Calculated properties

rock-salt scandium monosulphide(110) slab, 3.6 Å slab by DFT (PBE) (remark: doubtful: it includes the strain energy of another functional's geometry) => γ_surf 0.96 J/m²
ZrPtSi (space group Pnma), (001) surface, 3.8 Å film by DFT (PBE) => γ_surf 2.06 J/m²